Formula; Case; Method; on-site IFC of Be (softest axis) [eV/Å²]; Be self-force constant in the principal direction of intermediate stiffness [eV/Å²]; Maximum principal value of the onsite force-constant tensor Φ_ii of the beryllium atom [eV/Å²]
4H-SiC; carbon-site beryllium, polytype 4H, site C(k), defect charge +4, Be off-site after relaxation, similar to interstitial + adjacent vacancy; r²SCAN; 8.6; 12.6; 12.9